Computed values

| Crystal | Case | Theory | Remark | Defect transition level (+2/+1) above E_V of InAs [eV] |
|---|---|---|---|---|
| an As vacancy near the interface of HfO2 on In-terminated InAs(001) | 1.9 Å into the InAs from interface 1, the upper cation-terminated (001) face of InAs against HfO2, at a site bonded to 4 In | HISS | one site in one model; a metastable level in HSE06; not converged with the cell's size; the same calculation in HSE06 missed its lab check | 0.22 |